{"formula": "La2CoCu", "sg": "P4/mmm, tetragonal", "xc": "r2SCAN + SOC", "orbital contribution to the La magnetic moment with spins oriented along the a axis [Bohr magnetons]": -0.011}
{"formula": "silver hexacyanocobaltate (Ag3Co(CN)6)", "sg": "P-31m, trigonal", "case": "negative charge carriers (e⁻)", "xc": "HSE06 + SOC", "maximum PF/τ at room temperature [×10¹⁰ W/(m K² s)]": 19, "maximum PF/τ at 600 K [×10¹⁰ W/(m K² s)]": 35, "maximum PF/τ at 900 K [×10¹⁰ W/(m K² s)]": 43}
{"formula": "CaZn3In", "sg": "Cmme, orthorhombic", "xc": "r²SCAN", "stiffness matrix element C44 [GPa]": 15.4}
{"formula": "CaAg2F6", "sg": "P-1", "xc": "r2SCAN+rVV10", "density-of-states mass of conduction electrons [m_e]": 21, "CB effective density of states at room temperature [cm^-3]": 2.3e+21, "energy separation to the next conduction band of the same spin [eV]": 0.00, "m_h* [m_e]": 7.0, "hole density-of-states effective mass [m_e]": 11, "effective density of states at the valence band edge at room temperature [cm^-3]": 9e+20}
{"formula": "CaMnRuO6", "sg": "P312", "xc": "r2SCAN+U", "largest phonon band gap [1/cm]": 28}
{"formula": "molybdenite (molybdenum disulfide)", "sg": "P63/mmc, hexagonal", "case": "H–Nb complex (H_i–Nb_Mo)", "xc": "r²SCAN", "remark": "at or just beyond a band edge in HSE06", "(0/−1) defect level above the top of the valence band [eV]": 1.11}
{"formula": "Sc2Mg2Ti", "sg": "I4/mmm, tetragonal", "xc": "r2SCAN + SOC", "magnetocrystalline anisotropy coefficient [MJ/m³]": 0.013, "magnetocrystalline anisotropy (MCA) [meV per magnetic atom]": 0.0092}
{"formula": "La2Pt3AuZn4", "sg": "P-4m2, tetragonal", "case": "Mössbauer hyperfine parameters of 197Au", "xc": "r²SCAN", "quadrupole splitting ΔE_Q of Au [mm/s]": 1.30, "electric field gradient V_zz at Au [×10²¹ V/m²]": 12.2, "quadrupole asymmetry parameter for gold": 0.00}
{"formula": "VBO4", "sg": "I-4", "xc": "GW (G₀W₀@r2SCAN)", "calculated minimum vertical gap between the valence and conduction bands [eV]": 5.09}
{"formula": "In0.4375Al0.4375Ga0.125As0.25P0.75–InP heterointerface, pseudomorphic on InP(001)", "xc": "HSE06 + SOC", "conduction band offset of InP with respect to In0.4375Al0.4375Ga0.125As0.25P0.75 [eV]": -0.456}
{"formula": "triphylite (lithium iron phosphate)", "case": "at 300 K", "xc": "r2SCAN+U", "phonon frequency below which 90% of the heat is carried [1/cm]": 221}
{"formula": "Hg3ZrO2F6", "sg": "P-3m1", "xc": "r2SCAN+rVV10", "electric field gradient V_zz at Hg [×10²¹ V/m²]": -50.1, "quadrupole asymmetry parameter for mercury": 0.06, "Hg NQCC (absolute value) [MHz]": 469, "maximum mercury nuclear quadrupole resonance (NQR) frequency [MHz]": 234, "quadrupole asymmetry parameter for zirconium": 0.00}
{"formula": "CrRh2Zn", "sg": "P4/mmm, tetragonal", "xc": "r2SCAN + SOC", "Cr orbital moment for magnetization along the c axis [Bohr magnetons]": 0.007, "orbital contribution to the Cr magnetic moment with spins oriented along the a axis [Bohr magnetons]": 0.002}
{"formula": "MgAl2TeSe3", "sg": "P1, triclinic", "xc": "r2SCAN+rVV10 and r2SCAN", "h⁺ polaron eff. mass [m_e]": 1.6}
{"formula": "Li(110) on MgAl2O4(001) (spinel structure)", "xc": "r2SCAN+rVV10", "remark": "this method failed its lab check", "angle of contact [deg]": 55}
{"formula": "Co3TeO8", "sg": "C2/m, monoclinic", "xc": "r2SCAN+U+rVV10", "number of electrons in occupied 2p states per O atom": 4.9, "band center ε_2p − E_VBM of occupied O states [eV]": -3.54}
{"formula": "2-manganese tetraphosphide", "sg": "P-1, triclinic", "xc": "HSE06 + SOC", "intrinsic Seebeck coefficient at 900 K [μV K⁻¹]": -260}
{"formula": "La3AuAl3Ge2", "sg": "P-62m, hexagonal", "xc": "r²SCAN", "Au NQCC (absolute value) [MHz]": 66.0, "maximum gold nuclear quadrupole resonance (NQR) frequency [MHz]": 33.0}
{"formula": "CaNi3", "sg": "R-3m", "xc": "r2SCAN + SOC", "magnetocrystalline anisotropy coefficient [MJ/m³]": 0.24, "magnetocrystalline anisotropy (MCA) [meV per magnetic atom]": 0.028, "μ₀H_a [T]": 2.9, "magnetic hardness parameter κ": 2.61, "theoretical (BH)_max [kJ/m³]": 9}
{"formula": "CoIrZnGe", "sg": "F-43m, cubic", "case": "Mössbauer hyperfine parameters of 193Ir", "xc": "r²SCAN", "quadrupole splitting ΔE_Q of Ir [mm/s]": 0.01, "electric field gradient V_zz at Ir [×10²¹ V/m²]": 0.034, "quadrupole asymmetry parameter for iridium": 0.00}
{"formula": "BaMg2IrGe", "sg": "P4/mmm, tetragonal", "xc": "r²SCAN", "electric field gradient V_zz at Ir [×10²¹ V/m²]": -4.62, "quadrupole asymmetry parameter for iridium": 0.00, "Ir NQCC (absolute value) [MHz]": 91.2, "maximum iridium nuclear quadrupole resonance (NQR) frequency [MHz]": 45.6}
{"formula": "Ca5SbP2", "sg": "I4/mcm, tetragonal", "xc": "r2SCAN+rVV10", "effective mass of conduction electrons within the a–b plane [m_e]": 0.49, "effective mass of electrons along the crystallographic c axis [m_e]": 0.89}
{"formula": "CuAuSn6", "sg": "C2/m, monoclinic", "xc": "r²SCAN", "electric field gradient V_zz at Au [×10²¹ V/m²]": 8.15, "quadrupole asymmetry parameter for gold": 0.33}
{"formula": "terbium phosphate (TbPO4)", "sg": "I41/amd, tetragonal", "case": "C substituting for O (C_O), in the growth that favours it most", "xc": "r2SCAN with HSE06 band edges", "remark": "further charges may be stable", "energy of formation for net charge +3 with the electron chemical potential at the VBM [eV]": -0.33}